| compound | system | theory | remark | harmonic wavenumber (intensity-weighted mean) [cm-1] |
|---|---|---|---|---|
| α-cristobalite SiO2(101) with 4.9 single silanols per nm² | band of the antisymmetric C-H stretch of CH3 bonded to N (mixed with the symmetric C-H stretch of CH3 bonded to C; 2 modes per cell) at the reacting site before the step O-Hf(NEtMe)(OH)2* + H2O → O-Hf(OH)3* + HNEtMe (earlier: Hf(NEtMe)4 binds at O-H and loses NEtMe as HNEtMe, then H2O replaces the grafted group's NEtMe with OH, releasing HNEtMe (twice)), 1.6 nm² cell | PBEsol | such values missed their lab check in r2SCAN+rVV10 | 2965 |